{"formula": "InAl3As4", "sg": "P-4m2", "case": "neutral In-on-As antisite (site 2 of 5), 32-atom cell, from the pure elements", "xc": "HSE06", "remark": "doubtful: it includes the strain energy of another functional's geometry", "defect formation enthalpy ΔHf [eV]": 3.0}
{"formula": "rhombohedral KBO2", "sg": "No. 167", "case": "neutral V_{O} defect (6-fold site), supercell size: 48 atoms, reference: pure elements", "xc": "PBEsol", "defect formation enthalpy ΔHf [eV]": 6.3}
{"formula": "orthorhombic Cs2Pt3Te4", "sg": "No. 69", "case": "neutral V_{Cs} defect, supercell size: 36 atoms, reference: pure elements", "xc": "r2SCAN+D3(BJ)-ATM", "remark": "doubtful: it includes the strain energy of another functional's geometry", "defect formation enthalpy ΔHf [eV]": 2.8}
{"formula": "cubic HfCo5", "sg": "No. 216", "case": "neutral V_{Co} defect (16-fold site), 24-atom simulation cell, Co-rich chemical potentials", "xc": "r2SCAN", "defect formation enthalpy ΔHf [eV]": 1.9}
{"formula": "orthorhombic Au2Cu3Zn3", "sg": "No. 47", "case": "neutral C_{i} defect, supercell size: 32 atoms, reference: pure elements", "xc": "r2SCAN", "defect formation enthalpy ΔHf [eV]": 2.6}
{"formula": "trigonal LaYGa2Al2", "sg": "No. 164", "case": "neutral La_{i} defect, supercell size: 24 atoms, reference: pure elements", "xc": "AM05", "remark": "doubtful: it includes the strain energy of another functional's geometry", "defect formation enthalpy ΔHf [eV]": 1.3}
{"formula": "trigonal NaMgCuF6", "sg": "No. 149", "case": "neutral V_{F} defect, supercell size: 27 atoms, reference: pure elements", "xc": "SevenNet-l3i5 (machine-learned potential)", "defect formation enthalpy ΔHf [eV]": 1.7}
{"formula": "antiperovskite La3InO", "sg": "Pm-3m", "case": "neutral O vacancy, 40-atom cell, from the pure elements", "xc": "r2SCAN", "defect formation enthalpy ΔHf [eV]": 7.3}
{"formula": "orthorhombic MgTi4N5", "sg": "No. 71", "case": "neutral Ti_{Mg} defect, supercell size: 50 atoms, reference: pure elements", "xc": "r2SCAN", "defect formation enthalpy ΔHf [eV]": -1.6}
{"formula": "orthorhombic SrCa2Pt", "sg": "No. 62", "case": "neutral O_{i} defect, supercell size: 32 atoms, reference: pure elements", "xc": "BLYP", "remark": "doubtful: it includes the strain energy of another functional's geometry", "defect formation enthalpy ΔHf [eV]": -5.8}
{"formula": "hexagonal Nb4SnC2S", "sg": "No. 187", "case": "neutral C_{S} defect, supercell size: 32 atoms, reference: pure elements", "xc": "PET-OMAD-S (machine-learned potential)", "defect formation enthalpy ΔHf [eV]": 2.0}
{"formula": "hexagonal SrAuAs", "sg": "No. 187", "case": "neutral As_{Au} defect, supercell size: 24 atoms, reference: pure elements", "xc": "SCAN", "remark": "doubtful: it includes the strain energy of another functional's geometry", "defect formation enthalpy ΔHf [eV]": 1.2}
{"formula": "tetragonal HfIrRh2", "sg": "No. 123", "case": "neutral Rh_{Hf} defect, supercell size: 32 atoms, reference: pure elements", "xc": "LDA", "defect formation enthalpy ΔHf [eV]": 3.4}
{"formula": "trigonal Ti2Si", "sg": "No. 157", "case": "neutral H_{i} defect, 27-atom simulation cell, Si-rich chemical potentials", "xc": "HSE06", "remark": "doubtful: it includes the strain energy of another functional's geometry", "defect formation enthalpy ΔHf [eV]": -0.5}
{"formula": "La4Ag2O", "sg": "I4/mmm", "case": "neutral H interstitial, 35-atom cell, from the pure elements", "xc": "OFR2", "remark": "doubtful: it includes the strain energy of another functional's geometry", "defect formation enthalpy ΔHf [eV]": -0.6}
{"formula": "tetragonal VRu2Zn", "sg": "No. 123", "case": "neutral vanadium-on-ruthenium antisite, supercell size: 32 atoms, reference: pure elements", "xc": "r2SCAN", "defect formation enthalpy ΔHf [eV]": 0.4}
{"formula": "monoclinic Hf3TaNb3C7", "sg": "No. 8", "case": "neutral V_{Hf} defect (site 3 of 3), supercell size: 42 atoms, reference: pure elements", "xc": "r2SCAN+SOC", "remark": "doubtful: it includes the strain energy of another functional's geometry", "defect formation enthalpy ΔHf [eV]": 6.5}
{"formula": "MgY2Pd3Al4", "sg": "P-4m2", "case": "neutral Pd vacancy (8-fold site), 40-atom cell, from the pure elements", "xc": "r2SCAN", "defect formation enthalpy ΔHf [eV]": 2.7}
{"formula": "tetragonal Cs2TeI4", "sg": "No. 139", "case": "neutral V_{Te} defect, supercell size: 28 atoms, reference: pure elements", "xc": "PBEsol", "remark": "doubtful", "defect formation enthalpy ΔHf [eV]": 1.9}
{"formula": "tetragonal La2Cu3ZnAl4", "sg": "No. 115", "case": "neutral Al_{La} defect, supercell size: 30 atoms, reference: pure elements", "xc": "PET-MAD-S 1.6 (machine-learned potential)", "defect formation enthalpy ΔHf [eV]": 3.4}
{"formula": "rhombohedral Ti4NbMo3C4", "sg": "No. 160", "case": "neutral Nb_{Ti} defect (site 2 of 2), supercell size: 24 atoms, reference: pure elements", "xc": "HSE06", "remark": "doubtful: it includes the strain energy of another functional's geometry", "defect formation enthalpy ΔHf [eV]": 0.3}
{"formula": "TaSiTe", "sg": "P4/nmm", "case": "neutral Si vacancy, 24-atom cell, from the pure elements", "xc": "rVV10", "defect formation enthalpy ΔHf [eV]": 2.4}
{"formula": "monoclinic V5Se2S2", "sg": "No. 12", "case": "neutral vanadium-on-selenium antisite, supercell size: 27 atoms, reference: pure elements", "xc": "PET-OMat-S (machine-learned potential)", "defect formation enthalpy ΔHf [eV]": 2.9}
{"formula": "orthorhombic YSc2PtGa3Ge2", "sg": "No. 38", "case": "neutral V_{Ge} defect, supercell size: 36 atoms, reference: pure elements", "xc": "MACE-MPA-0 (machine-learned potential)", "defect formation enthalpy ΔHf [eV]": 1.5}